Computed values

- BaAgMnAlS4 [I-4]: HSE06 calculated minimum vertical gap between the valence and conduction bands 2.57 eV, calculated band gap in the presence of spin-orbit coupling 2.57 eV, density ρ 4.05 g/cm^3, decomposition energy ΔE$_d$ (compound minus competing phases) 23 meV atom⁻¹
- Li$_3$La$_8$CuNb$_4$O$_{24}$ [P-1]: HSE06 calculated band-gap energy 2.32 eV
- ZnInSbTe [Pmn2$_1$]: r²SCAN+rVV10 hydrogenic donor ionization energy E$_D$ 4.6 meV, a$_B$* of a hydrogen-like donor 115.9 Å, total (electronic + ionic) dielectric constant ε$_0$ for screening of a point charge 13.4
- LiZn8InSe7S3 [P2/m]: HSE06 calculated minimum vertical gap between the valence and conduction bands 2.44 eV
- Cu$_2$GaS$_3$ [Cc]: r2SCAN volume 18.2 Å^3/atom
- TlV3S6 [Cm], (13-2) surface: r2SCAN (remark: perhaps lowered by a distortion) specific surface energy 0.21 J m-2
- La4GaTe3 [Cmmm]: r²SCAN+rVV10 volume 33.4 Å^3/atom
- K$_4$Li$_{25}$ [I-43m], face: (1 0 0): r2SCAN (remark: with most of the surface rearranged) weighted surface energy of the Wulff shape 0.29 J m-2, flatness of the crystal's equilibrium form 1, elongation of the equilibrium crystal habit 1, sphericity (Wulff construction) 0.98, formation energy at a particle size of 5 nm 0.160 eV atom⁻¹, {100} Wulff area fraction 20 %
- Rh$_2$FeAl [Fm-3m]: r2SCAN density ρ 8.99 g/cm^3, decomposition energy ΔE$_d$ (compound minus competing phases) -10 meV atom⁻¹, E$_{coh}$ per atom 5.51 eV atom⁻¹, density of states at the Fermi level 0.95 per eV per atom
- Ca3Ga3Ge2SbO14 [P321], (10-10) surface: PBEsol IP 6.68 eV
- Li3TlGa2O6 [Pc]: r²SCAN+rVV10 magnetization M 0.00 μB per atom
- Sc$_5$Ge$_3$(0001) surface [P6$_3$/mcm]: r2SCAN electron work function 2.63 eV
- RbCu2VS4 [Ama2]: r2SCAN magnetization M 0.00 μB per atom
- Hf$_{11}$Sn$_2$N$_{10}$ [P-6m2]: r2SCAN volume 13.1 Å^3/atom
- Ta2NbC2Sb [P63/mmc]: r2SCAN density ρ 11.78 g/cm^3, E$_{coh}$ per atom 7.02 eV atom⁻¹, density of states at the Fermi level 0.576 per eV per atom
- Mg$_2$V$_2$O$_7$ (magnesium pyrovanadate) [P-1]: r2SCAN rigidity modulus 44 GPa, Young's modulus 113 GPa
- KZr$_2$Ir$_3$Pd$_2$Al$_2$SbAs [P3m1]: r2SCAN volume 19.2 Å^3/atom
- LiAc$_2$AgO$_4$(110) surface [P4/mmm]: r2SCAN specific surface energy 0.62 J m-2
- CoIr$_2$Te$_3$I$_3$ [P4$_2$/mmc]: r2SCAN maximum local magnetic moment 2.04 Bohr magnetons, spontaneous magnetization 0.00 T, energy advantage of parallel spin alignment over the best alternative arrangement -76 meV per magnetic atom
- Ga8SbAs7 [F-43m]: r2SCAN calculated band-gap energy 0.54 eV
- Cs2Sn2WN4 [R-3]: HSE06 calculated minimum vertical gap between the valence and conduction bands 2.43 eV
- K$_4$LaBi$_3$S$_8$ [R-3m]: r²SCAN+rVV10 rigidity modulus 28 GPa, Young's modulus 70 GPa
- Zn(OH)F (zinc hydroxyfluoride) [Pnma]: r2SCAN E$_{ST}$(h⁺) 0.53 eV, self-trapped hole level depth 1.68 eV
- SiB$_{31}$P$_{32}$ [R3m]: r²SCAN+rVV10 magnetization M 0.00 μB per atom
- CuTcO$_4$(11-20) surface [P6$_3$mc]: r²SCAN+U+rVV10 IP 7.43 eV
- NiO [I4/m]: r²SCAN+U magnetization M 0.00 μB per atom
- beta′-YMg$_7$(130) surface: r2SCAN electron work function 3.58 eV
- Mn$_3$ScN$_4$ [I4/mmm]: r2SCAN heat of formation -0.95 eV atom⁻¹
- chalcopyrite magnesium silicon arsenide(110) surface [I-42d], slab: large: the study of adsorption in HSE06 (starting from r²SCAN's structures) adsorption energy E$_{ads}$ of H at the HSE06 level 0.01 eV
- TiNb$_2$B$_6$ [R-3m]: r2SCAN bulk elastic modulus 286 GPa
- Mg$_2$CuZn$_3$(100) surface [P4$_3$32]: r2SCAN specific surface energy 1.23 J m-2
- Ti$_2$BN(10-12) surface [P6$_3$mc]: r2SCAN specific surface energy 2.66 J m-2